Simulation summary

tetragonal WTaO₄ (P4̄2₁m), Cl-on-O substitution (Cl_O) (next to 2 Ta and 1 W), 1 of 16 replaced by r2SCAN+rVV10 -> near-Fermi-level density of states (DOS, window half-width ≈ 0.4 eV) 0.315 states/eV per atom
TiMoN2 (Pmm2), neutral Mo-on-Ti antisite, 32-atom cell by TPSS -> near-Fermi-level density of states (DOS, window half-width ≈ 0.4 eV) 0.193 states/eV per atom
trigonal MoSi₄C₅ (P3m1), neutral Si interstitial (Siᵢ), periodic cell with 40 atoms by DFT (PBEsol) -> near-Fermi-level density of states (DOS, window half-width ≈ 0.4 eV) 0.217 states/eV per atom
WMoN2 (P3m1) by DFT (r2SCAN) -> near-Fermi-level density of states (DOS, window half-width ≈ 0.4 eV) 0.363 states/eV per atom
Ni2ZnGe (Fm-3m), neutral Zn vacancy, 32-atom cell by DFT (LDA) -> near-Fermi-level density of states (DOS, window half-width ≈ 0.4 eV) 0.547 states/eV per atom
V₃CrO₄Br₄, 2D sheet by PBE+rVV10L+U (remark: doubtful: the run may have ended in a false, metastable or unconverged electronic or spin state) -> near-Fermi-level density of states (DOS, window half-width ≈ 0.4 eV) 0.340 states/eV per atom, spin polarization near the Fermi level 100 %
Ti7NbN8 (C2/m), neutral N vacancy (site 4 of 4), 32-atom cell by DFT (r2SCAN) -> near-Fermi-level density of states (DOS, window half-width ≈ 0.4 eV) 0.410 states/eV per atom
PtNi3Al4 (R3), Ga substituting for Al (next to 6 Al, 6 Ni and 1 Pt), 25% Ga by DFT (r2SCAN) (remark: doubtful) -> near-Fermi-level density of states (DOS, window half-width ≈ 0.4 eV) 0.251 states/eV per atom
rhombohedral FePd₄ (R3̄m), Cr-on-Fe substitution (Cr_Fe), 14.3% Cr-doped by DFT (PBE) -> near-Fermi-level density of states (DOS, window half-width ≈ 0.4 eV) 1.198 states/eV per atom, spin polarization near the Fermi level -9.79 %, total spin moment per cell 25.2 μ_B, highest spin magnetic moment among all atomic sites 3.047 μ_B
monoclinic ordered Ge₀.₂Sn₀.₈ (C2/m), As-on-Sn substitution (As_Sn) (site 3 of 4), 1 of 24 replaced by DFT (r2SCAN) -> near-Fermi-level density of states (DOS, window half-width ≈ 0.4 eV) 0.131 states/eV per atom
hexagonal AlNb₂ (P6₃/mmc), neutral vacant Al site (Vac_Al), periodic cell with 36 atoms by DFT (PBEsol) -> near-Fermi-level density of states (DOS, window half-width ≈ 0.4 eV) 0.658 states/eV per atom
tetragonal IrPd₂NiGe₂ (P4̄m2) by DFT (PBE) -> near-Fermi-level density of states (DOS, window half-width ≈ 0.4 eV) 0.398 states/eV per atom
monteponite (CdO), P-on-O substitution (P_O), 1 of 16 replaced by DFT (PBE) -> near-Fermi-level density of states (DOS, window half-width ≈ 0.4 eV) 0.169 states/eV per atom
Ti3NbAl2C2 (P3m1), neutral C vacancy (next to 6 Ti), 32-atom cell by DFT (PBEsol) -> near-Fermi-level density of states (DOS, window half-width ≈ 0.4 eV) 0.465 states/eV per atom
WTiCAl (R3m), neutral C vacancy, 28-atom cell by DFT (PBE) -> near-Fermi-level density of states (DOS, window half-width ≈ 0.4 eV) 0.627 states/eV per atom
tetragonal Nb₂W₃ (I4/mmm), neutral vacant W site (Vac_W) (next to 8 W), periodic cell with 25 atoms by DFT (PBEsol) -> near-Fermi-level density of states (DOS, window half-width ≈ 0.4 eV) 0.742 states/eV per atom